Calculated properties

ordered PbSe0.5Te0.5 (P4/mmm) was studied in PET-OMat-S (machine-learned potential) (remark: without LO-TO splitting), where its top zone-centre optical mode equals 72 cm⁻¹.

Within r2SCAN+D4, ZnAl2Se4 (R-3m) is found to have a hole effective mass (harmonic mean over directions) of 0.694 m₀.

Within PBEsol, Al2Cr3MoC2 (P3m1) is found to have an average volume per atom of 11 Å³ per atom.

Within PBEsol+SOC, Sr2RhCoN (P4/mmm) is found to have a computed bandgap energy of 0.0 eV.

Within GLLB-SC, Zn3Mg3S2Se4 (P3m1) (external pressure of 1 GPa) is found to have a computed E_g (direct) of 3.122 eV.

AlWZr2 (P4/mmm) was studied in PET-MAD-S 1.6 (machine-learned potential) (remark: without LO-TO splitting), where its top zone-centre optical mode equals 268 cm⁻¹.

Within LAK, V2CoGa (Immm) (remark: doubtful: it includes the strain energy of another functional's geometry) is found to have a formation energy of -0.1 eV atom⁻¹.

KCsS (Pnma) was studied in r2SCAN, where its K_0 equals 20 GPa.